Relaxed structures from a DFT study of Mg at the Σ7 (0001) twist grain boundary in hcp Ru

They can include metastable forms and reference structures, such as a clean host or a free molecule. Learned potentials proposed many of the starting structures, and made any amorphous part.

A bicrystal and its third vector (MgRu251), relaxed in r2SCAN:
252
Lattice="12.3917 0 0.0042 -6.1959 10.7316 0.0021 0.0087 0.01 25.8409" pbc="T T T"
Ru 8.255 0.005 1.093
Ru 2.058 3.586 1.088
Ru -0.61 4.109 1.148
Ru 8.255 7.159 1.095
Ru 5.585 0.53 1.15
Ru 2.936 1.008 1.151
Ru 0.356 1.552 1.181
Ru 10.038 2.051 1.16
Ru 7.343 2.49 1.183
Ru 4.661 3.126 1.185
Ru 9.13 4.583 1.161
Ru 6.549 5.128 1.187
Ru 3.84 5.626 1.154
Ru 1.144 6.069 1.185
Ru -1.534 6.704 1.182
Ru 5.584 7.685 1.151
Ru 2.935 8.161 1.155
Ru 0.354 8.707 1.189
Ru -2.353 9.205 1.155
Ru -5.05 9.643 1.179
Ru 4.659 10.279 1.185
Ru 1.477 0.497 3.246
Ru 3.223 2.553 3.249
Ru 2.356 5.108 3.249
Ru -2.971 6.133 3.247
Ru -3.838 8.685 3.248
Ru 4.118 0.007 3.297
Ru 11.211 1.045 3.251
Ru 8.556 1.531 3.252
Ru 5.87 2.048 3.252
Ru 0.581 3.081 3.265
Ru 10.318 3.58 3.298
Ru 7.671 4.074 3.258
Ru 5.014 4.622 3.252
Ru -0.327 5.625 3.251
Ru 6.777 6.659 3.252
Ru 4.119 7.158 3.298
Ru 1.475 7.651 3.256
Ru -1.181 8.2 3.254
Ru 5.869 9.202 3.252
Ru 3.224 9.709 3.254
Ru 0.581 10.237 3.255
Ru 8.251 0.004 5.359
Ru 5.594 0.511 5.377
Ru 2.942 1.027 5.387
Ru 0.293 1.537 5.383
Ru 10.019 2.052 5.391
Ru 7.363 2.553 5.386
Ru 4.707 3.075 5.386
Ru 2.055 3.584 5.361
Ru -0.6 4.091 5.376
Ru 9.139 4.604 5.378
Ru 6.487 5.114 5.386
Ru 3.821 5.629 5.375
Ru 1.164 6.129 5.398
Ru -1.489 6.656 5.382
Ru 8.249 7.159 5.359
Ru 5.594 7.665 5.373
Ru 2.943 8.181 5.378
Ru 0.291 8.693 5.392
Ru -2.375 9.207 5.376
Ru -5.03 9.707 5.381
Ru 4.704 10.229 5.388
Ru 1.469 0.507 7.519
Ru 11.2 1.03 7.518
Ru 8.552 1.537 7.544
Ru 5.884 2.047 7.526
Ru 3.234 2.556 7.531
Ru 10.311 3.583 7.549
Ru 7.663 4.086 7.529
Ru 5.007 4.609 7.527
Ru 2.354 5.114 7.534
Ru -0.312 5.631 7.527
Ru -2.966 6.137 7.534
Ru 6.777 6.651 7.536
Ru 1.467 7.659 7.536
Ru -1.188 8.19 7.526
Ru -3.842 8.691 7.535
Ru 5.882 9.201 7.527
Ru 3.229 9.712 7.542
Ru 0.581 10.229 7.542
Ru 4.117 0.008 7.562
Ru 0.578 3.072 7.551
Ru 4.118 7.161 7.555
Ru 8.252 0.006 9.618
Ru 0.3 1.532 9.626
Ru 2.057 3.579 9.603
Ru -0.607 4.09 9.632
Ru -1.501 6.673 9.648
Ru 8.249 7.161 9.616
Ru 5.595 0.502 9.663
Ru 2.938 1.039 9.685
Ru 10.024 2.059 9.676
Ru 7.359 2.54 9.66
Ru 4.703 3.085 9.661
Ru 9.144 4.607 9.661
Ru 6.501 5.114 9.659
Ru 3.82 5.633 9.656
Ru 1.157 6.105 9.678
Ru 5.594 7.659 9.66
Ru 2.949 8.184 9.67
Ru 0.308 8.692 9.665
Ru -2.379 9.213 9.664
Ru -5.036 9.695 9.652
Ru 4.702 10.239 9.655
Ru 11.2 1.056 11.747
Ru 5.82 2.025 11.727
Ru 7.721 4.044 11.732
Ru 5.028 4.671 11.725
Ru -0.406 5.66 11.75
Ru 1.504 7.614 11.738
Ru -1.16 8.231 11.725
Ru 5.824 9.191 11.729
Ru 4.126 0.016 11.831
Ru 1.534 0.41 11.76
Ru 8.528 1.536 11.771
Ru 3.3 2.567 11.786
Ru 10.271 3.606 11.828
Ru 2.387 5.151 11.774
Ru -2.962 6.145 11.751
Ru 6.794 6.631 11.76
Ru 4.114 7.14 11.823
Ru -3.874 8.693 11.761
Ru 3.258 9.751 11.757
Ru 0.598 10.21 11.767
Mg 0.636 3.072 11.861
Ru 8.283 0.012 14.014
Ru -4.116 7.176 14.012
Ru 10.9 0.489 14.123
Ru 1.176 1.107 14.101
Ru 3.883 1.546 14.084
Ru 6.581 2.046 14.104
Ru 9.165 2.588 14.072
Ru -0.628 3.068 14.133
Ru 2.133 3.624 14.084
Ru 4.706 4.056 14.108
Ru 7.385 4.687 14.106
Ru -2.315 5.121 14.069
Ru 0.408 5.606 14.084
Ru 2.969 6.161 14.087
Ru 5.621 6.65 14.075
Ru -1.493 7.634 14.107
Ru 1.183 8.261 14.109
Ru 3.88 8.707 14.071
Ru 6.583 9.207 14.105
Ru -3.225 9.74 14.071
Ru -0.576 10.22 14.082
Ru 4.157 0.013 16.223
Ru 6.814 0.517 16.173
Ru 9.454 1.039 16.183
Ru -0.284 1.54 16.192
Ru 2.397 2.057 16.184
Ru 5.055 2.553 16.18
Ru 7.707 3.1 16.178
Ru -2.038 3.593 16.224
Ru 0.621 4.097 16.179
Ru 3.269 4.621 16.188
Ru 5.913 5.131 16.176
Ru 8.593 5.644 16.174
Ru -1.139 6.132 16.177
Ru 1.51 6.676 16.178
Ru 4.161 7.173 16.221
Ru 6.814 7.671 16.174
Ru -2.935 8.194 16.17
Ru -0.289 8.702 16.177
Ru 2.399 9.221 16.175
Ru 5.05 9.705 16.182
Ru -4.683 10.256 16.176
Ru 8.286 0.013 18.284
Ru 10.939 0.519 18.314
Ru 1.205 1.042 18.317
Ru 3.86 1.546 18.301
Ru 6.526 2.059 18.313
Ru 9.174 2.571 18.307
Ru -0.564 3.085 18.307
Ru 2.093 3.591 18.291
Ru 4.748 4.098 18.317
Ru 7.402 4.621 18.313
Ru -2.335 5.124 18.295
Ru 0.33 5.635 18.307
Ru 2.982 6.148 18.3
Ru 5.632 6.663 18.301
Ru -4.104 7.169 18.28
Ru -1.451 7.673 18.309
Ru 1.205 8.199 18.313
Ru 3.859 8.699 18.303
Ru 6.527 9.213 18.313
Ru -3.214 9.722 18.301
Ru -0.564 10.24 18.301
Ru 4.158 0.015 20.48
Ru 6.814 0.522 20.464
Ru 9.464 1.038 20.464
Ru -0.275 1.547 20.454
Ru 2.391 2.062 20.467
Ru 5.048 2.564 20.453
Ru 7.704 3.088 20.457
Ru -2.038 3.594 20.481
Ru 0.618 4.102 20.463
Ru 3.27 4.616 20.466
Ru 5.921 5.126 20.453
Ru 8.589 5.639 20.464
Ru -1.149 6.141 20.455
Ru 1.507 6.664 20.455
Ru 4.158 7.169 20.481
Ru 6.815 7.676 20.465
Ru -2.927 8.192 20.46
Ru -0.275 8.703 20.451
Ru 2.39 9.217 20.467
Ru 5.047 9.718 20.454
Ru -4.689 10.241 20.454
Ru 8.288 0.016 22.543
Ru 2.092 3.593 22.546
Ru -4.103 7.171 22.54
Ru 10.933 0.508 22.586
Ru 1.197 1.054 22.588
Ru 3.855 1.542 22.586
Ru 6.539 2.059 22.587
Ru 9.184 2.565 22.592
Ru -0.565 3.092 22.591
Ru 4.738 4.085 22.587
Ru 7.395 4.632 22.59
Ru -2.34 5.119 22.589
Ru 0.344 5.637 22.588
Ru 2.988 6.143 22.587
Ru 5.631 6.669 22.589
Ru -1.459 7.664 22.585
Ru 1.197 8.21 22.589
Ru 3.854 8.696 22.591
Ru 6.539 9.212 22.588
Ru -3.207 9.719 22.587
Ru -0.565 10.247 22.589
Ru 4.156 0.017 24.746
Ru 6.823 0.542 24.688
Ru 9.474 1.018 24.688
Ru -0.337 1.562 24.657
Ru 2.369 2.063 24.684
Ru 5.066 2.499 24.656
Ru 7.748 3.137 24.661
Ru -2.041 3.597 24.744
Ru 0.628 4.122 24.688
Ru 3.28 4.596 24.686
Ru 5.859 5.139 24.656
Ru 8.567 5.641 24.686
Ru -1.128 6.077 24.659
Ru 1.553 6.714 24.657
Ru 4.157 7.173 24.749
Ru 6.822 7.695 24.689
Ru -2.918 8.172 24.685
Ru -0.336 8.717 24.655
Ru 2.368 9.219 24.688
Ru 5.068 9.656 24.657
Ru -4.643 10.29 24.655
